Simulation summary

1. tetragonal PtGa5 [I4/mcm, No. 140]: r²SCAN (remark: metallic, and in good metals electrons carry most of the heat) B/G 1.82, vl 4.41 km/s, transverse speed of sound 2.48 km/s, average sound velocity 2.76 km/s, Debye temperature θD 319 K, glass limit of κ_lat 0.79 W m⁻¹ K⁻¹
2. orthorhombic La3CuZn3 [Imm2, No. 44]: r²SCAN stiffness coefficient c44 23.0 GPa, stiffness coefficient c55 2.7 GPa, stiffness coefficient c66 21.9 GPa
3. cubic Ca2Rh [Fm-3m, No. 225]: r²SCAN modulus of rigidity 15.3 GPa, elastic modulus 41.0 GPa, Poisson ratio (ν) 0.34, ρ 3.74 g/cm^3, hydrostatic bulk modulus 42.9 GPa, Ranganathan–Ostoja-Starzewski anisotropy index 4.6
4. orthorhombic LaCeTaN4 [Cmcm, No. 63]: r²SCAN minimum Ta–N interatomic distance 1.95 angstrom, minimum Ce–N interatomic distance 2.09 angstrom, minimum La–N interatomic distance 2.39 angstrom